Calculated properties

crystal	symmetry	system	theory	net magnetization [μB/atom]
CdFeCl4	C2/m	two-dimensional (2D) nanosheet, 2-layer	DFT-PBE	0.67